DFT results

ωB97X-D3(BJ) run on product complex of the gas-phase ligand exchange Ni(Me-amd)2 + AlH3 → NiH(Me-amd) + AlH2(Me-amd), singlet; Me-amd: N,N'-dimethylacetamidinate (remark: spin-contaminated) finished: r(Al–N) for the bond made in the reaction = 1.91 Å, Mayer bond order of the Al–N bond formed in the reaction = 0.76
B3LYP-D4/C-PCM run on the third transition state in the aqueous oxidation of the Al-N bond of Al(OH)2(H2O)-NH2 (a cluster model of AlN) by Br2, 3 further explicit waters, etchant at 1 mol/L, multistep oxidation; at this point: Al-N breaks (remark: a structure keeps a stray imaginary mode) finished: distance between the central Al and the leaving N = 3.113 Å, imaginary frequency magnitude = 93 cm⁻¹
ωB97X-D3(BJ) run on gas-phase ligand exchange Al(CH3)2Cl + Si(CH3)3(N(CH3)2) → Al(N(CH3)2)(CH3)2 + SiCl(CH3)3 finished: length of the newly formed Al–N bond in the first product = 1.78 Å, Mayer bond order between the newly bonded Al and N atoms in the first product = 1.14, net atomic charge of Al in the first product by Hirshfeld partitioning = 0.57 e, Si-Cl distance (new bond, second product) = 2.08 Å, BO_Mayer(Si–Cl) of the new bond in product 2 = 1.09, Hirshfeld (stockholder) charge on the second product's Si atom = 0.39 e
B3LYP-D4/C-PCM run on AlF2(H2O)-NHAl(OH)2(H2O) in an aqueous medium, prior to attack on the bond marked by the dash finished: distance between the central Al and the leaving N = 1.907 Å